Calculated properties

With transition-state theory on ωB97M-V//r²SCAN+rVV10, we obtain for the reaction O-[C4H12NSi]* + Hf(MeCp)2Me(OMe) → O-Hf(MeCp)2(OMe)* + [C4H12NSi]Me (Hf(MeCp)2Me(OMe) = methoxo(methyl)bis(methylcyclopentadienyl)hafnium) at a full inhibitor layer of bis(dimethylamino)dimethylsilane (bound by SiMe2(NMe2)2 + H* → SiC4H12N* + C2H7N; 2.1 per nm²) on a-SiO₂ (4.1 OH/nm²) (1.45 nm² cell, gas at 10 Pa) (remark: not checked against measurements; a higher saddle may lie on the way; an unconfirmed saddle; one patch of a glass that a learned potential made; the slab has a lower form; with estimated vibrations) a log10 of the net rate per site in s⁻¹, ignoring competing reactions (150 °C) of -24.0, a log10 of the net rate per site in s⁻¹, ignoring competing reactions (250 °C) of -19.8 and a log10 of the net rate per site in s⁻¹, ignoring competing reactions (350 °C) of -17.0.